According to r²SCAN on HSE06 geometries, Zn on Al's site next to Zn on Al's site in alpha-Al2O3 (R-3c) (charge +1, spin 3/2, about C1 symmetry, nucleus: Al with 6 O at 1.83 to 1.98 Å, 1.95 Å from the atom with the most spin) (remark: the ground state is unsure; the isotropic part lacks core polarization) has a ²⁷Al Fermi contact coupling A_iso of -7.78 MHz and a ²⁷Al anisotropic hyperfine constant b (A∥ = a + 2b) of -0.14 MHz.

At the PBEsol on HSE06 geometries level, the complex formed by substitutional Ge on the Al site and substitutional Zn on the Al site in 2H-aluminum nitride (charge +1, spin 1/2, about C1 symmetry, nucleus: Al with 4 N at 1.86 to 1.90 Å, 1.9 Å from the atom with the most spin) (remark: the isotropic part lacks core polarization) shows a ²⁷Al Fermi contact coupling A_iso of -15.6 MHz and a ²⁷Al anisotropic hyperfine constant b (A∥ = a + 2b) of 0.75 MHz.